Calculated properties

[PBE0-D3(BJ)//ωB97X-D3(BJ)] product complex (PC) for the ligand exchange WOF4(g) + SiH2Cl2(g) → WOClF3(g) + SiH2ClF(g), total electron spin 0 (remark: not checked against measurements): relative enthalpy ΔH at 298 K (isolated reactants taken as zero) = -46.1 kJ mol⁻¹
[r2SCAN] N at the coincidence interface between Ru(0001) and β-Si3N4(0001), one solute atom per 1.58 nm², with Si3N4 strained 2.6% and 2.6% to fit a 25:3 surface-cell match at 30° rotation (remark: this method missed its lab check; an idealized interface, with no sites tried inside the Si3N4; may not be fully relaxed; includes a transfer of charge that parted faces wouldn't have): Rice-Wang strengthening energy per solute atom (positive = strengthening, negative = embrittling), solute remaining on the Si3N4 surface = 2.21 eV, W_sep(segregated) − W_sep(clean) per unit area, solute on the Si3N4 fracture surface = 0.22 J/m²